DFT results

We ran HISS on Pb4Zn2SnTe7 (space group R3m) and found that its theoretical energy band gap is 0.00 eV.